First-principles data

With r²SCAN, we obtain for an O atom (bonded to 2 In, 1 Ga and 1 Zn; 2.83 Å from the defect) at an O vacancy holding one H (charge -1; as H on metal; the missing O was bonded to 1 In and 3 Zn; nearest metals Zn at 1.6 Å, Zn at 1.8 Å, In at 2.0 Å, Zn at 2.1 Å and Zn at 3.5 Å) in a-In–Ga–Zn–O with cation ratio In:Ga:Zn = 1:1:4 (remark: such values missed their lab check; a learned potential made the glass; it may ionize in a larger cell; metals trap two of the electrons, and in HSE06 such forms are almost never as stable as charge +1) an oxygen-17 quadrupolar coupling C_Q of -2.63 MHz and an asymmetry η<sub>Q</sub> of the quadrupole coupling tensor of 0.15.

Calculations on an O atom (bonded to 2 In and 1 Ga at 1.80 to 2.11 Å) in reduced-density amorphous InGaZnO<sub>4</sub> (ρ = 5.24 g cm⁻³) (defect-free, melt-quenched sample 1) with r²SCAN (remark: such values missed their lab check; a learned potential made the glass) yield an oxygen-17 quadrupolar coupling C_Q of 5.24 MHz and an asymmetry η<sub>Q</sub> of the quadrupole coupling tensor of 0.40.